DFT results

We ran PBEsol on CoAlGe (P4_2/mmc) and found that its density of states within about 0.4 eV of the Fermi level is 0.633 states/eV per atom and its energy relative to the P4/nmm order is -35.62 meV/atom.
When TaTiPtSe6 (Cm) (at 2 GPa) is calculated with vdW-DF-C09, the density of states within about 0.2 eV of the Fermi level is 0.539 states/eV per atom.